TASK run on copper zinc silicon selenide (space group No. 121) finished: calculated excess of the least direct gap over the band gap in TASK = 0.00 eV